Simulation summary

w-AlN, sodium dopant on an aluminum site, charge +2, spin 1, about C3v symmetry, nucleus: Al with 4 N at 1.86 to 1.92 Å, 1.92 Å from the atom with the most spin, mean of 3 alike
functional: PBEsol on HSE06 geometries
remark: the ground state is unsure; may be spin-contaminated
²⁷Al nuclear quadrupole coupling constant (NQCC): 5.96 MHz
net spin within the atom's Voronoi cell: 0.001 electrons

α-Al2O3 (space group R-3c), Cl on O's site next to F on O's site, charge -1, spin 1/2, about C1 symmetry, nucleus: Al with 5 O at 1.83 to 2.23 Å, 2.44 Å from the atom with the most spin
functional: DD-PBE0 on HSE06 geometries
remark: this charge is never the stable one
²⁷Al nuclear quadrupole coupling constant (NQCC): -15.6 MHz
net spin within the atom's Voronoi cell: 0.255 electrons